{"formula": "TiAu", "sg": "P4/nmm", "xc": "r²SCAN", "remark": "the magnetic order is undecided", "net moment [μB per atom]": 0.01}
{"formula": "Al₂CsCuSe₄", "sg": "Ima2, orthorhombic", "xc": "r²SCAN", "net moment [μB per atom]": 0.00}